Simulation summary

Within HSE06, O3 W1 (space group P31m) is found to have a theoretical electronic band gap of 3.68 eV. Measurements on O3 W1 (P21/c) find a band gap of 2.7 eV.
Au1 Pd2 Ra2 Tl1 (space group Cm) was studied in r2SCAN, where its V/N equals 29.0 Å³/atom.
Within r²SCAN+rVV10, the (111) facet of Rh8 Th3 Y5 (space group Pm-3m) is found to have a surface energy σ of 1.49 J/m2.
Ca2 N2 Sr1 (space group P-3m1) was studied in r2SCAN, where its V/N equals 18.4 Å³/atom.
Within r2SCAN, Nd1 Ni2 P2 (space group I4/mmm) (remark: 4f levels left out) is found to have a theoretical electronic band gap of 0.00 eV.
Li3OI (space group Pm-3m) was studied in an optimally tuned hybrid (PBE-based), where its short-range HFX fraction α_SR (tuned) equals 28.2 % and its spatial spread of the Wannier orbital on which the hybrid functional is tuned equals 1.09 Å².
Within r²SCAN+D4, Al1 Cu1 Te2 (space group P-42m) is found to have a volumetric mass density of 5.54 g/cm^3. As measured, Al1 Cu1 Te2 (chalcopyrite, I-42d) has a density of 5.5 g/cm³.
Within r2SCAN, TmRhSi3 (space group I4mm) is found to have a volumetric mass density of 7.16 g/cm^3, a signed distance to the hull of all other phases (positive above) of 35 meV per atom and a total DOS at the Fermi energy of 0.27 per eV per atom.
The (201) surface of SrPtBe (space group P213) was studied in r²SCAN+rVV10, where its WF equals 3.26 eV.
Co2 Ga5 Pr1 (space group Immm) was studied in r2SCAN, where its volumetric mass density equals 7.59 g/cm^3 and its total DOS at the Fermi energy equals 0.50 per eV per atom.
Within r2SCAN, Ca1 N2 Nd2 Se1 (space group P6_3/mmc) (remark: 4f levels left out) is found to have a theoretical electronic band gap of 1.25 eV.
Within r2SCAN, rocksalt LaS is found to have a volumetric mass density of 5.56 g/cm^3, a crystal binding energy relative to isolated atoms of 5.88 eV/atom and a total DOS at the Fermi energy of 0.59 per eV per atom. When it is measured, the density is 5.75 g/cm³ (cubic) and the cohesive energy is 281.16 kcal/mol, or 6.0961 eV per atom.